Computed values

According to PBEsol on HSE06 geometries, a Ta–Zr defect pair (Ta_Hf–Zr_Hf) in o-hafnium dioxide (Pca2_1, orthorhombic) (charge 0, spin 1/2, about C1 symmetry, nucleus: O with 1 Ta at 2.02 Å, 1 Zr at 2.14 Å and 1 Hf at 2.15 Å, 2.02 Å from the atom with the most spin) (remark: the electron may be partly the host's own) has an a_iso(¹⁷O) of 4.82 MHz, an anisotropic ¹⁷O hyperfine coupling constant b (A∥ = a + 2b) of -1.49 MHz, a ¹⁷O nuclear quadrupole coupling e²Qq/h of 2.03 MHz and a site spin magnetisation (Voronoi-cell integration) of 0.034 electrons.